ωB97X-D3(BJ) predicts that gaseous Si(iPr)3⁻ (singlet, anion of: triisopropylsilicon) has a minimum center–ligand bond length r(Si–C) of 1.974 angstrom, a longest center-to-ligand Si–C distance of 1.985 angstrom, a smallest ∠(C–Si–C) of 100 degrees and a max. bond angle C-Si-C of 102 degrees.
transition-state theory with Eckart tunneling on PW6B95-D3(BJ)//ωB97X-D3(BJ) gives the gas-phase silylation TaI5 + SiH2Cl2 → Ta(SiHCl2)I4 + HI (remark: not checked against measurements) a log10(k_∞/cm³ molecule⁻¹ s⁻¹) at 100 °C of -28.1, a log10(k_∞/cm³ molecule⁻¹ s⁻¹) at 200 °C of -25.5, a log10(k_∞/cm³ molecule⁻¹ s⁻¹) at 300 °C of -23.7 and a log10(k_∞/cm³ molecule⁻¹ s⁻¹) at 400 °C of -22.5.
RPBE//rev-vdW-DF2 predicts that SiH2Cl/CoSi2(111) (Si-terminated) (remark: the same calculation in rev-vdW-DF2 missed its lab check) has a formation energy (gas-phase references: SiH4, HCl, H2) of -1.10 eV.
DD-PBE0 on HSE06 geometries gives a titanium–oxygen divacancy in anatase titanium dioxide (I41/amd, no. 141) (charge -1, spin 1/2, about Cs symmetry, nucleus: O with 2 Ti at 1.98 Å, with the most spin) (remark: this charge is never the stable one) a Fermi contact hyperfine coupling a_iso of ¹⁷O of -39.1 MHz, an anisotropic part b of the ¹⁷O hyperfine interaction (A∥ = a_iso + 2b) of -125 MHz, an electric quadrupole interaction constant eQV_zz/h of O-17 of -14.5 MHz and an integrated spin magnetization in the atom's Voronoi volume of 0.861 electrons.